Simulation summary

formula	space group	case	functional	remark	hole mass (harmonic mean over directions) [m_e]
GaO3Sc	C2/m, monoclinic	-	GGA-PBE	doubtful	2.050
AsIZn2	R3m, rhombohedral	-	WC	doubtful: the gap is so narrow that the bands may be inverted	0.114
BaO6SrZr2	P4/mmm, tetragonal	+2% biaxial strain parallel to (001)	r²SCAN	doubtful	1.324
Br2OSr2	Cmmm, orthorhombic	-	r²SCAN	doubtful	1.524
HgZnS2	P2	+1.2% uniaxial strain along [001]	GGA-PBE	-	0.813
O5Sb2	P21/c, monoclinic	+1.6% biaxial strain parallel to (100)	SCAN	-	1.127
AsBrCaCd	Pmm2, orthorhombic	-	GGA-PBE	doubtful	1.754
Ca2O8P2Sr	R-3m, rhombohedral	+3.6% [0001] uniaxial strain, lateral dimensions fixed	PBEsol+D3(BJ)	doubtful	1.841